At the DD-RSH-CAM level, a missing oxygen atom in RbOH·H2O (Cmc21) (site 4a at 0 0.47 0.1) (remark: further charges may be stable) shows a (2+/0) transition level above the valence band of 5.39 eV and a (2+/0) transition level below the conduction band of 3.79 eV.
According to DFT-r2SCAN, the (001) surface of SrSi6 (Cmcm) (terminated by a half-occupied layer of Sr over Si) has a surface energy σ of 0.7 J m-2.